Computed values

formula, symmetry, method, result
Y3InTe, P21/m, r2SCAN+rVV10, absorptive part of the interband relative permittivity at 3 eV 9.3; absorptive part of the interband relative permittivity at 5 eV 6.3
La2Zn4GaSi3, P-4m2, r²SCAN, absorptive part of the interband relative permittivity at 3 eV 19; absorptive part of the interband relative permittivity at 5 eV 7.5
LaAgZn, C2/m, r²SCAN, absorptive part of the interband relative permittivity at 0.5 eV 108; absorptive part of the interband relative permittivity at 0.75 eV 61; absorptive part of the interband relative permittivity at 1 eV 40; absorptive part of the interband relative permittivity at 1.25 eV 31; absorptive part of the interband relative permittivity at 1.5 eV 23; absorptive part of the interband relative permittivity at 2 eV 13
LaScNi2As2, P-3m1, r²SCAN, absorptive part of the interband relative permittivity at 0.5 eV 14; absorptive part of the interband relative permittivity at 0.75 eV 20; absorptive part of the interband relative permittivity at 1 eV 23; absorptive part of the interband relative permittivity at 1.25 eV 19; absorptive part of the interband relative permittivity at 1.5 eV 18; absorptive part of the interband relative permittivity at 2 eV 17
Ba2RhAuGe, P4/nmm, r²SCAN, absorptive part of the interband relative permittivity at 3 eV 4.7; absorptive part of the interband relative permittivity at 5 eV 6.0
VIr4Ga3, I4/mmm, r²SCAN, absorptive part of the interband relative permittivity at 3 eV 20; absorptive part of the interband relative permittivity at 5 eV 8.7
HfFePt2, P4/mmm, r²SCAN, absorptive part of the interband relative permittivity at 0.5 eV 14; absorptive part of the interband relative permittivity at 0.75 eV 17; absorptive part of the interband relative permittivity at 1 eV 20; absorptive part of the interband relative permittivity at 1.25 eV 23; absorptive part of the interband relative permittivity at 1.5 eV 27; absorptive part of the interband relative permittivity at 2 eV 30
Ti2MnCoIr2Ga2, P-4m2, r²SCAN, absorptive part of the interband relative permittivity at 0.5 eV 34; absorptive part of the interband relative permittivity at 0.75 eV 33; absorptive part of the interband relative permittivity at 1 eV 23; absorptive part of the interband relative permittivity at 1.25 eV 17; absorptive part of the interband relative permittivity at 1.5 eV 19; absorptive part of the interband relative permittivity at 2 eV 15